First-principles data

Within r2SCAN, In3GaAl3N7 in Cm is found to have an avg. distance from In to its 4 NNs of 2.140 angstrom and an avg. distance from Ga to its 4 NNs of 1.984 angstrom.
A neutral Pt vacancy in CaPt4Si2 in P42/mnm (28-atom cell, from the pure elements) was studied in r2SCAN, where its defect formation energy equals 1.61 eV.
Zr2TiTe6 in C2/m was studied in HSE06+D3(BJ) (remark: doubtful: it includes the strain energy of another functional's geometry), where its formation enthalpy equals -0.94 eV per atom.
VHf2NbC4 in C2/m was studied in PBEsol, where its formation enthalpy equals -0.74 eV per atom.
Within PBEsol, CaCuBi in F-43m is found to have a softest optical mode frequency at q = 0 (negative if unstable) of 128.0 cm^-1.
Within HSE06, a neutral O monovacancy (VO) (site 1 of 3) in langasite-type Pb3Mn3P2TeO14 (46-atom simulation cell, with respect to the elemental phases) (remark: not the ground state) is found to have a defect formation energy of 4.38 eV.
Within TM, a (001) slab of KInS in Cmcm (slab thickness = 6.0 Å) is found to have an ionization potential of 3.89 eV.
A (010) slab of Ca2AlBiO6 in P2_1/c (slab thickness = 8.4 Å) was studied in TM, where its electron affinity χ equals 4.95 eV.
Within HISS, a (110) slab of Rb2RhCo2S4 in Fmmm (slab thickness = 9.8 Å) is found to have a magnetic moment per atom of 0.44 Bohr magnetons per atom.
The (100) surface of AuAg2 in Immm (10.0 Å film) was studied in r²SCAN+SOC (remark: doubtful), where its average DOS within approximately ±0.2 eV of the Fermi level equals 0.224 states/eV per atom.
Neutral antisite Si on the Ge sublattice (SiGe) (next to 2 C) in Ge3Si5C6 in Cm (42-atom simulation cell, with respect to the elemental phases) was studied in TPSS (remark: doubtful: it includes the strain energy of another functional's geometry), where its defect formation energy equals -0.65 eV.
PdAu2 in R-3m was studied in HSE06 (remark: doubtful: it includes the strain energy of another functional's geometry), where its formation enthalpy equals -0.08 eV per atom.